With MACE-MPA-0 (machine-learned potential), we obtain for HfZrTi₂O₈ [C2] an energy of mixing ΔE_mix (reference states: HfTiO₄ and ZrTiO₄, both in space group C2) of 1.755 meV atom⁻¹.